DFT results

Q: What does TM give for Pt3NiTe4 (Fmmm, no. 69)?
A: The calculated electronic band gap is 0.00 eV.

Q: What does DFT-r2SCAN give for GePb3 (Pmmn)?
A: The formation energy from the elements is 0.21 eV/atom.

Task: estimate the r2SCAN+rVV10 result for WRh3 (P63/mmc).
Answer: reflectivity R(λ = 589 nm) 63.82 %, n(589 nm) 5.641, extinction coefficient at 589 nm 4.273, n(193 nm) 0.968 and extinction coefficient at 193 nm 2.588

Q: What does DFT-PBEsol give for Pt4RhFe (Amm2, no. 38) (on the lattice of FeRhNi4)?
A: The reflectivity R(λ = 589 nm) is 73.25 %, the n(589 nm) is 2.946, the extinction coefficient at 589 nm is 5.338, the n(193 nm) is 1.155 and the extinction coefficient at 193 nm is 2.325.

Task: estimate the PET-OMat-S (machine-learned potential) result for Cd6BeS7 (R3m, no. 160).
Answer: second-order elastic constant C44 16.45 GPa, VRH Poisson's ratio 0.398, polycrystalline longitudinal sound velocity 4.032 km s⁻¹, polycrystalline transverse sound velocity 1.658 km s⁻¹ and Debye temperature ΘD from the average sound velocity 192.4 K

Task: estimate the r2SCAN+rVV10 result for PbHgF6 (R-3, no. 148).
Answer: volume 15.3 Å^3/atom

Q: What does DFT (LDA) give for MoVF6 (R-3, no. 148)?
A: The largest local magnetic moment (spin contribution) is 2.241 μB.

Task: estimate the DFT-r2SCAN result for Hg3Pb3S2Te4 (P4mm, no. 99) (remark: doubtful: two programs disagree under PBEsol).
Answer: n(589 nm) 3.531 and extinction coefficient at 589 nm 3.335

Task: estimate the rev-vdW-DF2 result for W3TaS4Te4 (Pm, no. 6).
Answer: formation energy from the elements -0.53 eV/atom

Q: What does DFT-PBEsol give for Ta2MoWSi2C6 (Cm) (+1.2% biaxial strain in the (001) plane)?
A: The average DOS within approximately ±0.4 eV of the Fermi level is 0.408 states/eV per atom, the energy difference ΔE with respect to the unstrained lattice is 3.651 meV per atom and the ⟨σ∥⟩ (tension positive) is 3.976 GPa.

Task: estimate the DFT-r2SCAN result for AlIn2Sb3 (Imm2, no. 44) (remark: without LO-TO splitting).
Answer: maximum zone-center phonon frequency (no LO-TO splitting) 303 cm-1

Q: What does DFT-PBEsol give for Zn4Cd3SSe6 (Cm, no. 8)?
A: The calculated minimum direct band gap is 0.803 eV.

Q: What does DFT-PBEsol give for hexagonal SrNiO3 (P63/mmc) (at 3 GPa)?
A: The effective mass of electrons is 1.17 m₀.

Task: estimate the PBEsol+D3(BJ)-ATM result for Hf3B2N (P-3m1, no. 164).
Answer: average DOS within approximately ±0.2 eV of the Fermi level 0.238 states/eV per atom

Q: What does MACE-MPA-0 (machine-learned potential) give for calcium squarate (I41/amd, no. 141)?
A: The formation energy from the elements is -1.32 eV/atom.

Q: What does DFT-r2SCAN give for NbCrO3 (R-3c, no. 167)?
A: The formation energy from the elements is -2.26 eV/atom.